DFT results

Crystal, System, Functional, Remark, Lower bound on log10(r_uptake on Ru(0001) / r_uptake on SiOCH) at 250 °C, Lower bound on log10(r_uptake on Ru(0001) / r_uptake on SiOCH) at 350 °C, "Upper limit of the common logarithm of the uptake rate on Ru(0001) divided by that on SiOCH, 250 °C", "Upper limit of the common logarithm of the uptake rate on Ru(0001) divided by that on SiOCH, 350 °C"
"bare Ru(0001) versus methylated amorphous SiO2 (a model of SiOCH), with 2.8 Si-CH3 and 1.4 OH per nm²", "initial uptake of tricarbonyl(trimethylenemethane)ruthenium after the inhibitor aniline (100 Pa; a full layer wherever it stays), gas-phase precursor at a pressure of 10 Pa", transition-state theory on r2SCAN+rVV10 (no better than guessing on published processes), "this method missed its lab check on sticking probabilities; first steps on ideal surfaces, not a film's selectivity; one patch of a glass that a learned potential made; the limits are for a further step that takes 1 s or no time; the slab may have a lower form; this approach missed its lab check on selectivity; uptake on Ru(0001) may be too high; uptake on SiOCH is rough", 9.7, 8.9, 11.1, 12.2